At the RPBE at r²SCAN's lattice level, the nitrogen-germanium pair (N_O–Ge_Y) in bixbyite Y₂O₃ (charge state +1, C1 symmetry) shows a N–Ge bond length at the defect of 1.873 Å.
At the r²SCAN level, an O vacancy in amorphous In-Ga-Zn oxide (In:Ga:Zn = 3:1:1) (168-atom sample no. 7, Fermi level at the conduction band minimum, against ½O2) (remark: a learned potential made the glass; not checked against measurements) shows a formation energy at the most stable site in charge state +2 of 1.21 eV.
At the PBEsol on HSE06 geometries level, the lanthanum-aluminum pair (La_Zr–Al_Hf) in ordered Hf₀.₅Zr₀.₅O₂ (Pc) (polar orthorhombic phase, Hf and Zr in alternate (001) planes, charge -1, spin 1/2, about C1 symmetry, nucleus: O with 1 Hf at 2.11 Å, 1 O at 2.11 Å and 2 Zr at 2.14 to 2.18 Å, 2.11 Å from the atom with the most spin) (remark: this charge is never the stable one) shows a ¹⁷O A_iso of -48.5 MHz, an electron–nuclear dipolar coupling constant T for ¹⁷O (A∥ = A_iso + 2T) of -66.9 MHz, an eQV_zz/h at the ¹⁷O nucleus of -5.45 MHz and a net unpaired spin inside the atomic Voronoi polyhedron of 0.417 electrons.
According to HSE06 on r²SCAN+rVV10 geometries, the antipolar Pbca phase of ZrO₂ with uncompensated oxygen vacancies at 3.12% of the oxygen sites (coherent with the polar phase's (111) plane at 0% biaxial strain, in its own energetically preferred orientation, Zr₃₂O₆₂ simulation cell) (remark: not checked against measurements) has an energy referenced to the polar Pca21 film of -9.2 meV per formula unit.
According to r²SCAN-D4//ωB97X-D3(BJ), the gas-phase dissociative electron attachment e⁻ + Zr(OMe)4(NHMe2) → Zr(OMe)4⁻ + HNMe2 (remark: not checked against measurements) has a thermochemical threshold E_th(0 K) of 1.05 eV.
According to B3LYP-D4/C-PCM, the Si–N scission of a water-solvated silicon nitride cluster (SiH(OH)₂-NHSiH₃) by H₃PO₄ in combination with the H₃O⁺ cation (with 3 extra water molecules treated explicitly, 1 mol L⁻¹ preassembled etchant, via an associative pathway) (remark: this method missed its lab check; ωB97M-V's Si-N barriers are far below those from measured etch rates) has a G(top) − G(bottom) at 25 °C for the two points that set the ωB97M-V barrier of 14.1 kJ/mol.
At the HSE06 ΔSCF level, a Si atom (bonded to 2 O at 1.62 to 1.74 Å and 2 C at 1.86 to 1.88 Å; 1.9 Å from the defect's centre; 0.7 Å into the 4H-SiC from the interface) at a C vacancy (charge 0; 0.8 Å into the 4H-SiC from the interface) in a stack of 4H-SiC(112̄0)/SiO₂ interface structure (remark: atoms' shifts narrowly missed their lab check; one small model of the interface; atoms move off their sites; the frozen core made Si's shifts 12% too large in test molecules) shows a change in the same atom's Si 2p binding energy on introducing the defect of 0.92 eV.
According to r²SCAN+rVV10//rev-vdW-DF2, O₂(ads) → 2 O(ads) on Ru(0001) with 5.9 preadsorbed Cl atoms per nm² (simulation cell of 1.02 nm² in the surface plane) (remark: the same calculation in rev-vdW-DF2 missed its lab check on clean surfaces' barriers; any barrier to entering the layer is left out) has a transition-state energy referenced to the vapour-phase reactant of -1.63 eV.
According to rev-vdW-DF2, the bond-breaking step CH₃CH(CH₃)OH* → CH₃CH(CH₂)OH* + hydrogen adatom on molybdenum (110) with a preadsorbed CH₂CHCH₂ density of 2.7 nm⁻² (simulation cell of 1.12 nm² in the surface plane) (remark: this method missed its lab check on clean surfaces' barriers) has an activation energy from the adsorbed reactant of 1.01 eV and a ΔΔE_TS (covered − clean, each vs. gas phase) of 0.63 eV.
According to r²SCAN, a Ga atom (bonded to 4 O; 3.03 Å from the defect) at an O vacancy with one H 4.4 Å away (charge +1; as H on metal; the missing O was bonded to 2 Ga and 1 Zn; the metals nearest to the vacant site are Ga at 1.8 Å, Ga at 2.0 Å, Zn at 2.7 Å, Zn at 2.9 Å and Zn at 3.2 Å) in non-crystalline InGaZnO₄ formed by cooling at 3 kelvin per picosecond (remark: such values missed their lab check; a learned potential made the glass) has a gallium-71 quadrupolar coupling C_Q of -19.7 MHz and an EFG asymmetry parameter η of 0.43.
According to HSE06, the vacancy-silicon pair (Vac_B–Si_B) in c-BN (charge -1, spin 1/2, about Cs symmetry, nucleus: N with 4 B at 1.56 to 1.59 Å, 2.43 Å from the atom with the most spin) has an isotropic part of the nitrogen-14 hyperfine tensor of 8.81 MHz, a dipolar hyperfine coupling T of ¹⁴N (A∥ = A_iso + 2T) of 2.71 MHz, a ¹⁴N quadrupole coupling constant e²qQ/h of 0.14 MHz, an EFG asymmetry parameter η of 0.08, a net unpaired spin inside the atomic Voronoi polyhedron of 0.042 electrons and a l = 0 projected spin population in the atom's PAW sphere of 0.004 electrons.
At the r²SCAN on r²SCAN+rVV10 geometries level, a Cl atom (in ClH2Si; bonded to Si) of reacted SiH2Cl2 (split into ClH2Si (on Ge) and Cl (on Si)) on bare Si0.5Ge0.5(100), with buckled dimers (p(2×2)) (coverage 0.82 per nm²) (remark: one random arrangement of the alloy; other products may be lower) shows a net Bader charge of the chlorine atom in the ground state of -0.77 e, a QTAIM charge of Cl in the presence of the core hole, including the hole's charge of -0.02 e and a Bader electron gain ΔN of the adsorbate in response to core ionization (overestimates the transferred charge) of 0.36.